First-principles data

## Au3AgCs4 in Im-3m
r2SCAN results
formation energy: -0.24 eV atom⁻¹

## InBe2AgTe4 in I-4
r2SCAN+rVV10 results
volume per atom: 27.2 Å³/atom

## Mn12Ti12C5 in F-43m
r2SCAN results
bulk modulus: 96 GPa

## MgTiO2 in P63/mmc
HSE06 results
formation energy: -2.68 eV atom⁻¹

## Ti2Zr2Fe3Li2Na3O15 in P3
r2SCAN results
site magnetic moment (max.): 3.58 μB
net magnetization: 0.00 T
energy change from FM to the most stable non-FM ordering: -380 meV per magnetic atom

## GeSiS in P-1
r2SCAN+rVV10 results
volume per atom: 22.3 Å³/atom

## pyrochlore Lu2Ge2O7 in Fd-3m, (111) face
r2SCAN results
remark: may be polar
specific surface energy: 1.83 J/m²

## Sc3TiMnP5 in P4/nmm
r2SCAN+rVV10 results
net spin moment: 0.00 μ_B/atom

## Ba3Ge2 in R-3
r2SCAN results
volume per atom: 39.8 Å³/atom

## Mg3Co4Ge3 in P4/nmm
r2SCAN results
volume per atom: 14.8 Å³/atom

## Ba3MoSe5 in P-62m
r2SCAN results
site magnetic moment (max.): 1.82 μB
net magnetization: 0.00 T
absolute value of the spin polarization at EF: 0.00 %

## Be2B2O5 in C2
r2SCAN results
formation energy: -2.69 eV atom⁻¹

## V3Sb4 in C2/m
r2SCAN+rVV10 results
net spin moment: 0.08 μ_B/atom

## V2BaSb2 in P4/mbm
r2SCAN results
net spin moment: 0.00 μ_B/atom

## ordered KGe0.5Si0.5 in P23
r2SCAN results
ρ: 2.33 g/cm3
formation energy with respect to competing phases: 5 meV per atom
energy of cohesion: 2.78 eV atom⁻¹

## V2Ti4Sr5KN12 in P4mm
r2SCAN results
ρ: 4.55 g/cm3
formation energy with respect to competing phases: 30 meV per atom
energy of cohesion: 5.41 eV atom⁻¹
DOS at EF: 0.08 per eV per atom

## HfNiY3N5 in C2/m
r2SCAN results
ρ: 7.49 g/cm3
formation energy with respect to competing phases: 4 meV per atom
energy of cohesion: 6.35 eV atom⁻¹

## NiTeO3 in R-3
r2SCAN+rVV10 results
volume per atom: 14.2 Å³/atom

## RuAu2O6 in P21/c
r2SCAN+rVV10 results
net spin moment: 0.00 μ_B/atom

## MnFe2O4 in P3m1
r2SCAN+U+rVV10 results
site magnetic moment (max.): 4.06 μB
net magnetization: 0.00 T
energy change from FM to the most stable non-FM ordering: -237 meV per magnetic atom
experiment: MnFe2O4 (jacobsite, Fd-3m): saturation magnetisation 0.503 T; MnFe2O4 (spinel, Fd-3m): ordered moment 4.6 μB (for Mn, 4.2 K, tetrahedral A-site average, about 81% Mn, rest Fe, neutron diffraction)

## AgIr in P2/m, NSP calculation
r2SCAN results
volume per atom: 15.7 Å³/atom

## W12Mo13N36 in P3, no spin
r2SCAN results
ρ: 10.02 g/cm3
energy of cohesion: 6.13 eV atom⁻¹
DOS at EF: 0.043 per eV per atom

## PdGeSb2S6 in P-1
r2SCAN+rVV10 results
ρ: 4.01 g/cm3
formation energy with respect to competing phases: 42 meV per atom
energy of cohesion: 3.59 eV atom⁻¹

## Ga2AgPd in P21
r2SCAN results
ρ: 9.31 g/cm3
formation energy with respect to competing phases: 64 meV per atom
energy of cohesion: 3.44 eV atom⁻¹
DOS at EF: 0.32 per eV per atom